{"formula": "NaCuHfSe3", "sg": "Pnma", "xc": "r2SCAN shifted to the HSE06 gap", "refractive index at long wavelengths": 2.74, "electronic permittivity": 7.50, "refractive index at 589 nm": 3.16, "birefringence at long wavelengths": 0.310, "birefringence at 589 nm": 0.618, "onset of direct absorption at 1 per μm [eV]": 1.32}
{"formula": "triclinic C₃₄H₂₈O₂", "sg": "P1̄, No. 2", "xc": "r2SCAN+rVV10 shifted to the HSE06 gap", "refractive index at long wavelengths": 1.80, "electronic permittivity": 3.23, "refractive index at 589 nm": 1.85, "birefringence at long wavelengths": 0.183, "birefringence at 589 nm": 0.207, "Abbe number": 22}
{"formula": "monoclinic PrCuSe₂", "sg": "P2₁/c, No. 14", "xc": "r2SCAN shifted to the HSE06 gap", "refractive index at long wavelengths": 2.99, "electronic permittivity": 8.91, "refractive index at 589 nm": 3.42, "birefringence at long wavelengths": 0.151, "birefringence at 589 nm": 0.346, "onset of direct absorption at 1 per μm [eV]": 1.66}
{"formula": "trigonal FrAu₃Se₂", "sg": "P3̄m1, No. 164", "xc": "r2SCAN+rVV10 shifted to the HSE06 gap", "refractive index at long wavelengths": 2.52, "electronic permittivity": 6.36, "refractive index at 589 nm": 2.74, "birefringence at long wavelengths": 0.119, "birefringence at 589 nm": 0.180, "Abbe number": 7.8}